With hybrid DFT (HSE06), we obtain for TiMoNiAl intermetallic (F-43m) a DOS near E_F (about ±0.2 eV) of 1.073 states/eV per atom, an average electron speed at the Fermi level of 2.715 10⁵ m/s, an arithmetic mean of the Voigt and Reuss shear moduli of 58.72 GPa, a Young's modulus E in the Hill approximation of 158.2 GPa, a c11 of 259.7 GPa and a c12 of 128.7 GPa.

With HISS, we obtain for Zr2MoC (P-6m2) a DOS near E_F (about ±0.2 eV) of 0.644 states/eV per atom.

With DFT (LDA), we obtain for LaCuSb (lanthanum copper antimonide) (P6_3mc) (cell parameters taken from LaPtSb) a DOS near E_F (about ±0.2 eV) of 0.852 states/eV per atom.

Calculations on Pd2CuSn4 intermetallic (R-3m) (+1.6% biaxial (10-10) strain at constant perpendicular cell length) with HSE12 yield a DOS near E_F (about ±0.2 eV) of 0.280 states/eV per atom, an energy relative to the unstrained structure of 6.370 meV atom⁻¹ and a mean in-plane stress σ_∥ (positive = tensile) of 2.936 GPa.

Calculations on Ba2IrZnN (barium iridium zinc nitride) (P4/mmm) (+2% uniaxial strain parallel to [110]) with HISS yield a DOS near E_F (about ±0.2 eV) of 0.423 states/eV per atom, an energy relative to the unstrained structure of 0.967 meV atom⁻¹ and a uniaxial stress σ (positive in tension) of 0.734 GPa.

With DFT-PBEsol, we obtain for TaRh2Ga (P4/mmm) (on the lattice of VRh2Ga) a DOS near E_F (about ±0.2 eV) of 0.421 states/eV per atom, an average electron speed at the Fermi level of 6.829 10⁵ m/s, a Drude plasma energy ħω_p averaged over directions of 6.658 eV, a Drude ħω_p (ab-plane component) of 6.626 eV, a c-axis unscreened plasma energy of 6.720 eV and a ρ × λ (directional average) of 8.467 10⁻¹⁶ Ω m².

With hybrid DFT (HSE06), we obtain for V5Pt intermetallic (C2/m) (remark: doubtful: the k-mesh, or the interpolation on it, may be too coarse) a DOS near E_F (about ±0.2 eV) of 0.463 states/eV per atom.

Calculations on Ca2ZnGa intermetallic (Fm-3m) (cell parameters taken from Ca2AuGa) with WC yield a DOS near E_F (about ±0.2 eV) of 0.544 states/eV per atom and an average electron speed at the Fermi level of 6.886 10⁵ m/s.